Simulation summary

Formula & Space group & Case & Theory & Remark & Result \\
\hline
C2 Cr2 Ti1 W1 & No. 99 & - & PBEsol & - & density of states N(E) averaged over approximately E$_{F}$ ± 0.2 eV 0.603 states/eV per atom \\
C1 Ge1 Si6 & No. 1 & in the SnSi$_{6}$C lattice & GFN1-xTB (tight binding) & - & density of states N(E) averaged over approximately E$_{F}$ ± 0.2 eV 0.048 states/eV per atom \\
rock salt TiC & - & (001) in-plane biaxial strain of +0.75% & PBEsol & - & density of states N(E) averaged over approximately E$_{F}$ ± 0.2 eV 0.151 states/eV per atom; ⟨v$_{F}$⟩ 5.616 10⁵ m/s; strain energy E$_{s}$ 2.000 meV atom⁻¹; mean in-plane normal stress in the tension-positive convention 4.402 GPa \\
Mo1 O6 Ta1 V2 & No. 146 & under uniaxial strain of -0.5% in the [0001] direction & PBEsol & - & density of states N(E) averaged over approximately E$_{F}$ ± 0.2 eV 0.427 states/eV per atom; spin polarization around the Fermi energy 75.93 %; highest spin magnetic moment among all atomic sites 1.485 Bohr magnetons \\
Al1 B1 N1 P1 & No. 156 & - & rev-vdW-DF2 & - & density of states N(E) averaged over approximately E$_{F}$ ± 0.2 eV 0.207 states/eV per atom \\
B1 N2 Sb1 & No. 38 & in the AlBN$_{2}$ lattice & LDA & - & density of states N(E) averaged over approximately E$_{F}$ ± 0.2 eV 0.505 states/eV per atom; ⟨v$_{F}$⟩ 5.040 10⁵ m/s \\
Fe1 Ni1 Pt1 Ta1 & No. 99 & - & PBE & - & density of states N(E) averaged over approximately E$_{F}$ ± 0.2 eV 0.950 states/eV per atom; ⟨v$_{F}$⟩ 3.166 10⁵ m/s; spin polarization around the Fermi energy -48.10 %; highest spin magnetic moment among all atomic sites 2.943 Bohr magnetons \\
face-centered cubic Cu & - & (110) in-plane biaxial strain of -1.5% & WC & - & density of states N(E) averaged over approximately E$_{F}$ ± 0.2 eV 0.302 states/eV per atom; ⟨v$_{F}$⟩ 10.91 10⁵ m/s \\
SiSbI & P3m1 & - & LDA & - & density of states N(E) averaged over approximately E$_{F}$ ± 0.2 eV 0.456 states/eV per atom; ⟨v$_{F}$⟩ 6.087 10⁵ m/s \\
Ag1 Au2 Pt3 & No. 5 & - & PBEsol & - & density of states N(E) averaged over approximately E$_{F}$ ± 0.2 eV 0.747 states/eV per atom \\
Ni1 O4 Y2 & No. 139 & - & r²SCAN & - & density of states N(E) averaged over approximately E$_{F}$ ± 0.2 eV 0.058 states/eV per atom; spin polarization around the Fermi energy -6.22 %; highest spin magnetic moment among all atomic sites 1.642 Bohr magnetons \\
Pb2 Tl1 & No. 191 & - & r²SCAN & - & density of states N(E) averaged over approximately E$_{F}$ ± 0.2 eV 0.486 states/eV per atom \\
Si4 Ta1 V1 Zr2 & No. 47 & pressurized to 2.5 GPa & RPBE & - & density of states N(E) averaged over approximately E$_{F}$ ± 0.2 eV 0.466 states/eV per atom \\
Cd1 Ge1 S3 & No. 160 & - & rev-vdW-DF2 & doubtful: it relaxed to a cell whose proportions differ from the given one's by over 8% & density of states N(E) averaged over approximately E$_{F}$ ± 0.2 eV 0.472 states/eV per atom \\
C2 Cr2 Ta1 Ti1 & No. 99 & - & r²SCAN & - & density of states N(E) averaged over approximately E$_{F}$ ± 0.2 eV 0.383 states/eV per atom \\
Ti2NbTa2C5 & R3m & - & TPSS & - & density of states N(E) averaged over approximately E$_{F}$ ± 0.2 eV 0.306 states/eV per atom \\